{"compound": "hydroxylated α-Al2O3(0001) surface with 15.3 bridging OH groups per nm²", "system": "surface O atom (bonded to 2 Al, and to Hf of the adsorbate; accepting an H bond from O; level with the adsorbate-free surface's top heavy atom) beside the adsorbed product of the step O-H* + Hf(OtBu)4 → O-Hf(OtBu)3* + tBuOH, adsorbate coverage of 0.73 per nm²", "method": "r2SCAN ΔSCF on r2SCAN+rVV10 geometries", "remark": "its lab check passed, but had no case like this; the product may have lower forms", "O 1s core-electron binding energy (CEBE) from the adsorbate-free substrate's vacuum level on a scale anchored to one measured line [eV]": 533.55, "O 1s BE shift from the substrate signal [eV]": -0.69, "initial-state term of ΔE_B(O 1s) relative to the substrate line [eV]": -0.58, "core-hole screening contribution to the O 1s BE shift relative to the substrate signal [eV]": -0.11}